DFT results

r2SCAN+rVV10 predicts that C13H11CdNO7 (P-1, #2) has an average net Bader charge per N atom of -1.38 e, an average net Bader charge per H atom of 0.30 e, an average net Bader charge per Cd atom of 1.45 e, an average net Bader charge per C atom of 0.41 e and an average net Bader charge per O atom of -1.26 e.
r2SCAN meta-GGA gives Ni4SrSbAs2 (P4/mmm, #123) a calculated energy band gap of 0.00 eV.
r2SCAN meta-GGA gives Y5Zn4Ga (P4/mmm) a minimum yttrium–zinc bond distance d_min of 3.07 Å and a minimum yttrium–gallium bond distance d_min of 3.10 Å.
r2SCAN meta-GGA gives SrNi6Sn6 (Immm) a Ni 3d electron count per atom (filled states) of 9.0, an EF-referenced center of mass of the occupied Ni 3d partial DOS of -1.81 eV, a Sn 5s electron count per atom (filled states) of 1.5, an EF-referenced center of mass of the occupied Sn 5s partial DOS of -7.79 eV, a Sn 5p electron count per atom (filled states) of 2.9 and an EF-referenced center of mass of the occupied Sn 5p partial DOS of -3.69 eV.
r2SCAN+rVV10 predicts that Sn2In3AgSe8 (R3m, #160) has an EF-referenced center of mass of the occupied Sn 5s partial DOS of -7.16 eV, a Sn 5p electron count per atom (filled states) of 1.9, a Se 4p electron count per atom (filled states) of 4.5 and an EF-referenced center of mass of the occupied Se 4p partial DOS of -3.39 eV.
r2SCAN+rVV10 shifted to the HSE06 gap predicts that C6H15Cu6NS5 (P-1) has a long-wavelength refractive index of 2.09, an ε∞ of 4.37, an index of refraction at 589 nm of 2.22, a static electronic birefringence of 0.045, a birefringence value (Δn) at λ = 589 nm of 0.112 and a lowest photon energy with direct absorption coefficient α_dir ≥ 1 μm⁻¹ of 2.64 eV.
r2SCAN meta-GGA gives Al6AuSr (P4/mmm, #123) an interband ε2 averaged over 800–2500 nm of 28.
r2SCAN meta-GGA gives Pd6Sr2GeSb (C2/m, #12) an average Bader volume per Sr atom of 19.8 Å³, an average Bader volume per Pd atom of 22.6 Å³, an average Bader volume per Ge atom of 17.2 Å³ and an average Bader volume per Sb atom of 25.4 Å³.
r2SCAN meta-GGA predicts that SnTi4N2Se (P-6m2, #187) has a N 2p electron count per atom (filled states) of 4.2, an EF-referenced center of mass of the occupied N 2p partial DOS of -5.59 eV, a Se 4p electron count per atom (filled states) of 4.5 and an EF-referenced center of mass of the occupied Se 4p partial DOS of -4.98 eV.
r2SCAN+U gives Ca2FeAl2Si3O12(OH) (P21/m) an electron effective mass for density of states calculations of 28 m_0, a conduction-band effective DOS at 300 K of 3.8e+21 per cm³, a spacing of the two lowest conduction bands in the spin channel of the CBM of 0.00 eV, a hole eff. mass of 19 m_0, a hole density-of-states effective mass of 8.7 m_0 and an effective valence band density of states (300 K) of 6.5e+20 per cm³.
r2SCAN meta-GGA gives Cu3LiK4F12 (Im-3m, #229) an average net Bader charge per K atom of 0.90 e, an average net Bader charge per Li atom of 0.93 e, an average net Bader charge per Cu atom of 1.53 e and an average net Bader charge per F atom of -0.76 e.
r2SCAN meta-GGA gives Au2MgCa2 (P4/mbm, #127) an average Bader volume per Ca atom of 14.4 Å³, an average Bader volume per Mg atom of 15.8 Å³ and an average Bader volume per Au atom of 38.9 Å³.
r2SCAN meta-GGA gives AlTa2TiC2 (P63/mmc, #194) a reflectivity at 450 nm of 46 %, a reflectivity at 550 nm of 51 %, a reflectivity at 633 nm of 52 % and a reflectivity at 650 nm of 53 %.
r2SCAN meta-GGA predicts that AlIn2N3 (Cmc21, #36) has a shear modulus G of 77.5 GPa, an elastic modulus of 201 GPa, a Poisson coefficient of 0.29, a ρ_calc of 6.08 g/cm³, a bulk modulus under hydrostatic loading of 162 GPa and an elastic anisotropy (universal index) of 0.05.
r2SCAN + spin-orbit coupling predicts that Mg5O4(OH)2 (P-3m1) has a hole-band spin splitting of 0.00 meV, a valence-band spin-splitting coefficient α of 0.00 eV Å, a CB spin splitting of 0.00 meV and a spin-splitting coefficient αCB of 0.00 eV Å.
r2SCAN meta-GGA gives Cs2RbMgH5 (Immm) an atomic volume of 21.0 Å³ per atom.
r2SCAN meta-GGA predicts that CdSbAsO6 (P-31c) has an average net Bader charge per Cd atom of 1.45 e, an average net Bader charge per Sb atom of 3.06 e, an average net Bader charge per As atom of 2.86 e and an average net Bader charge per O atom of -1.23 e.
r2SCAN meta-GGA predicts that the 119Sn Mössbauer spectrum of half-Heusler SnNiTi has a Sn Mössbauer isomer shift with respect to CaSnO3 or SnO2 of 1.50 mm/s and a tin quadrupole splitting Δ of 0.00 mm/s.
r2SCAN meta-GGA predicts that ZrIn2Al (I-4m2) has a plasma frequency of 4.51 eV, a √⟨v_F²⟩ of 7.00 ×10⁵ m/s, an interconnect figure of merit ρλ of 17.5 ×10⁻¹⁶ Ω m², a ħω_p,min of 4.21 eV, a maximum plasma frequency of 4.66 eV and a product of resistivity and electron mean free path along the most favourable axis of 16.9 ×10⁻¹⁶ Ω m².
r2SCAN meta-GGA predicts that Bi2MgTiO6 (R3) has a me* of 1.30 m_0.
r2SCAN meta-GGA predicts that YSc2Mg (I4/mmm) has a ρ × λ (worst axis) of 69.1 ×10⁻¹⁶ Ω m².
r2SCAN meta-GGA gives BiMgTi(PO4)3 (R3c) a Bi 6s electron count per atom (filled states) of 1.8, an occupied Bi 6s band centre relative to the VBM of -7.44 eV, a Bi 6p electron count per atom (filled states) of 1.2, an occupied Bi 6p band centre relative to the VBM of -4.84 eV, a Ti 3d electron count per atom (filled states) of 1.9 and an occupied Ti 3d band centre relative to the VBM of -4.42 eV.
r2SCAN meta-GGA predicts that RhMoV2 (P4/mmm, #123) has an absorptive part of the interband relative permittivity at 0.5 eV of 91, an absorptive part of the interband relative permittivity at 0.75 eV of 71, an absorptive part of the interband relative permittivity at 1 eV of 74, an absorptive part of the interband relative permittivity at 1.25 eV of 53, an absorptive part of the interband relative permittivity at 1.5 eV of 59 and an absorptive part of the interband relative permittivity at 2 eV of 36.
r2SCAN+rVV10 predicts that TaTe5 (Cmcm, #63) has a N_5d(EF) of Ta in states/(eV·Ta atom) of 0.79, a N_5s(EF) of Te in states/(eV·Te atom) of 0.019 and a N_5p(EF) of Te in states/(eV·Te atom) of 0.37.
r2SCAN meta-GGA predicts that Li2BaMg2Si2 (R-3m) has a spectral position of the reflectivity minimum of 520 nm and a reflectivity at the bottom of the spectral dip of 40 %.
r2SCAN+rVV10 predicts that K2NaEuCl6 (R-3m) has a μ_Eu of 6.10 μ_B and a μ_Cl of -0.03 μ_B.
r2SCAN meta-GGA predicts that Mo2W3V (Cmmm, #65) has a ρ × λ (worst axis) of 9.62 ×10⁻¹⁶ Ω m².
r2SCAN meta-GGA predicts that Zn4Pt5Mg (P4/mmm, #123) has a real relative permittivity (n² − k²) at 633 nm of -6.2 and an ε″(633 nm) of 15.
r2SCAN+rVV10 shifted to the HSE06 gap gives Ag2BaGeSe2S2 (Fmm2, #42) a long-wavelength refractive index of 2.53, an ε∞ of 6.42, an index of refraction at 589 nm of 2.75, a static electronic birefringence of 0.226, a birefringence value (Δn) at λ = 589 nm of 0.294 and a lowest photon energy with direct absorption coefficient α_dir ≥ 1 μm⁻¹ of 2.50 eV.
r2SCAN meta-GGA gives AlMnCrB2 (Amm2, #38) a first-neighbor distance r(B–B) of 1.75 Å, a minimum chromium–boron bond distance d_min of 2.16 Å, a minimum manganese–boron bond distance d_min of 2.17 Å and a minimum aluminum–boron bond distance d_min of 2.24 Å.
r2SCAN meta-GGA predicts that In2Au2Sc (Pmmn, #59) has an absorptive part of the interband relative permittivity at 0.5 eV of 56, an absorptive part of the interband relative permittivity at 0.75 eV of 28, an absorptive part of the interband relative permittivity at 1 eV of 25, an absorptive part of the interband relative permittivity at 1.25 eV of 28, an absorptive part of the interband relative permittivity at 1.5 eV of 28 and an absorptive part of the interband relative permittivity at 2 eV of 30.
r2SCAN meta-GGA predicts that CaRhAu (Imma) has a bulk modulus B0 of 116 GPa.